Computed values

H* + NiHCl* → H2* + NiCl* on Al-terminated NiAl(100)
functional: harmonic transition-state theory on optB88-vdW//rev-vdW-DF2
remark: the same calculation in rev-vdW-DF2 missed its lab check on barriers; no saddle was found on the path
200 °C forward rate constant per site at unit coverages, log10(k/s⁻¹): 2.9
300 °C forward rate constant per site at unit coverages, log10(k/s⁻¹): 5.4
400 °C forward rate constant per site at unit coverages, log10(k/s⁻¹): 7.2
log10 of the backward rate constant in site⁻¹ s⁻¹ at 300 °C and unit coverages: 12.2

Cl loss from adsorbed SiCl2 to give SiCl* and Cl* on the Co/Si termination of CoSi(100) after preadsorption of 10.2 O atoms nm⁻², 1.17 nm² cell
functional: harmonic transition-state theory on r2SCAN+rVV10//rev-vdW-DF2
remark: the same calculation in rev-vdW-DF2 missed its lab check on clean surfaces' barriers; the surface itself rearranges; the energy of spin polarization is rev-vdW-DF2's; the layer rearranges into a lower form than its reference; the saddle has no imaginary mode on a rigid slab; counts from the reactant's rearranged layer; may include a further rebuilding of the surface; the slab's lower magnetic state isn't used
lg(k_fwd/s⁻¹) at 200 °C: 12.4
lg(k_fwd/s⁻¹) at 300 °C: 12.4
lg(k_fwd/s⁻¹) at 400 °C: 12.4

C2H2* → CHC* + H* on θ-CuAl2(101) (Al/Cu-terminated)
functional: harmonic transition-state theory on RPBE//rev-vdW-DF2
lg(k_fwd/s⁻¹) at 200 °C: -4.5
lg(k_fwd/s⁻¹) at 300 °C: -1.3
lg(k_fwd/s⁻¹) at 400 °C: 0.9
log10 of the backward rate constant in site⁻¹ s⁻¹ at 300 °C and unit coverages: 5.3
log₁₀ of the surface reaction probability per collision from the gas phase at 300 °C: -6.0

decomposition of HCOOH* to HCOO* + H* over Rh(111) in the presence of coadsorbed cyclopentadienyl (Cp) at 1.3 nm⁻², 1.57 nm² cell
functional: harmonic transition-state theory on rev-vdW-DF2
remark: this method missed its lab check on clean surfaces' barriers
lg(k_fwd/s⁻¹) at 200 °C: 11.8
lg(k_fwd/s⁻¹) at 300 °C: 12.0
lg(k_fwd/s⁻¹) at 400 °C: 12.1
log10 of the backward rate constant in site⁻¹ s⁻¹ at 300 °C and unit coverages: 5.1